HSE12 gives a neutral H interstitial in Mn2BiTe (space group P-6m2) (32-atom cell) a net magnetic moment of the simulation cell (spin only) of 66.03 μ_B and a largest local magnetic moment (spin contribution) of 4.343 μ_B.

r²SCAN gives ScZrTe (101) (space group P4/nmm) (t_film = 10.9 Å) a workfunction of 3.2 eV.

r²SCAN gives Bi substituting for Sn (4-fold site) in La2Rh4GaSn3 (space group C222) (1 in 9) a unit-cell edge length a of 6.331 Å, a lattice parameter b of 6.331 Å, a cell length c of 10.63 Å, a mean distance between the dopant and its 4 nearest neighbours of 2.656 Å and a relative change in volume per atom of 0.633 %.

r²SCAN gives a Cl-on-Se substitution (ClSe) (site 1 of 3) in BaYBSe4 (space group P21/m) (1 in every 16 substituted) a ΔE_sub of -0.3 eV.

PBEsol predicts that In3NAsSb (space group Cm) has a bulk modulus B0 of 58 GPa.

HSE12s gives SrIrZn2 (space group P63/mmc) an electronic DOS in a window of about ±0.4 eV centered on the Fermi energy of 0.445 states/eV per atom.

r²SCAN predicts that a neutral O interstitial (O(i)) in Mg3Zn4O7 (space group C2) (periodic cell with 28 atoms) has a max. displacement of host atoms of 0.677 Å.

r²SCAN gives a neutral Ge-site vacancy (VGe) (next to 8 Nb and 2 W) in Nb4WGe3 (space group C2/c) (periodic cell with 32 atoms) a mean radial displacement of the defect's first coordination shell (positive outward) of -0.043 Å and a max. displacement of host atoms of 0.175 Å.

HISS gives Th2N2Se (11-20) (space group P-3m1) (t_film = 6.0 Å) a calculated minimum vertical band gap of 2.579 eV.

HSE12s predicts that Li3ClI2 (100) (space group Imm2) (t_film = 4.3 Å) has a calculated minimum vertical band gap of 5.852 eV.

HSE06 predicts that the (110) surface of IrCo2Ga (space group F-43m) (8.2 Å film) (remark: doubtful: it includes the strain energy of another functional's geometry) has a surface energy per unit area of 1.4 J/m2.

PBEsol predicts that ZrIrNiAl (space group F-43m) (remark: without LO-TO splitting) has a top zone-centre optical mode of 280 cm-1.

BEEF-vdW gives TiPd2 (001) (space group I4/mmm) (t_film = 8.6 Å) (remark: doubtful: it includes the strain energy of another functional's geometry) a surface energy per unit area of 1.5 J/m2.

r2SCAN+rVV10 predicts that a H-on-O substitution (HO) in cubic perovskite SrTiO3 (1 in every 24 substituted) has a ΔE_sub of 4.5 eV.

r²SCAN gives a neutral O-site vacancy (VO) (next to 1 Sn and 3 Zn) in MgZn3Sn2O8 (space group Imm2) (periodic cell with 28 atoms) a mean radial displacement of the defect's first coordination shell (positive outward) of 0.011 Å and a max. displacement of host atoms of 0.295 Å.

MACE-MPA-0 (machine-learned potential) gives NbMo2Pt (space group Ama2) an E_form of -0.3 eV/atom.

SevenNet-l3i5 (machine-learned potential) predicts that C substituting for O in Ti6NO (space group R-3) (1 in 4) has a ΔE_sub of 3.7 eV.

PBEsol gives Sb substituting for Po (6-fold site) in RaPo3 (space group P4/mbm) (1 in 24) a calculated largest Eg near the Fermi energy of 0.424 eV and a calculated energy of the lowest unoccupied state relative to the highest occupied state of 0.000 eV.

PBEsol predicts that BaSr2RhO5 (100) (space group Immm) (t_film = 5.7 Å) has a surface energy per unit area of 1.2 J/m2.

PBEsol predicts that CaRhSi (100) (space group P4/nmm) (t_film = 4.1 Å) has a workfunction of 3.4 eV.

r2SCAN+D3(BJ) predicts that an Y-on-Lu substitution (YLu) in double perovskite Sr2LuBiO6 (1 in every 4 substituted) has a ΔE_sub of 0.1 eV.

PET-OMat-S (machine-learned potential) predicts that Ti6TaIn5 (space group Cmmm) has a bulk modulus B0 of 100 GPa.

PBEsol predicts that Ni5Ge (100) (space group C2/m) (t_film = 3.7 Å) has an electronic DOS in a window of about ±0.2 eV centered on the Fermi energy of 1.380 states/eV per atom, a DOS spin polarization near EF of -60.83 % and a largest local magnetic moment (spin contribution) of 0.439 μ_B.

r²SCAN gives Au substituting for Nb in Nb2C (space group P-3m1) (1 in 18) a ΔE_sub of 2.5 eV.

rigid-ion Morse (force field) predicts that CaSnGe3O9 (space group C2) has a polycrystalline shear wave velocity of 3.180 km s⁻¹ and a Debye temperature from elastic wave velocities of 441.9 K.

PBEsol gives a neutral Pt-site vacancy (VPt) (12-fold site) in Ca3Pt6PdB2 (space group C2/m) (36-site supercell, all Δμ = 0 relative to the elemental phases) a formation enthalpy of 2.5 eV.

LDA predicts that D019 La3Al (0001) (t_film = 8.1 Å) (remark: doubtful: it includes the strain energy of another functional's geometry) has a surface energy per unit area of 1.0 J/m2.

r²SCAN predicts that a neutral Sc-site vacancy (VSc) (next to 6 Sc and 6 Y) in Y5Sc3 (space group P4mm) (scandium-rich, 32 atoms/cell) has a formation enthalpy of 1.5 eV.

PBEsol predicts that BaZrP2 (11-20) (space group R-3m) (t_film = 7.8 Å) has an ionization potential of 3.4 eV.

r²SCAN gives a Cd-on-Ga substitution (CdGa) in Li8Rh4AlGa3 (space group P-43m) (1 in every 6 substituted) a ΔE_sub of 1.1 eV.

r²SCAN gives neutral Br on the Cl site (BrCl) in Tl2SeCl2Br4 (space group I4/m) (36-site supercell, all Δμ = 0 relative to the elemental phases) (remark: doubtful: it includes the strain energy of another functional's geometry) a formation enthalpy of 0.3 eV.

vdW-DF2 gives a sheet of TiNiSnS3 (space group P21/m) (2 layers) a workfunction of 4.2 eV.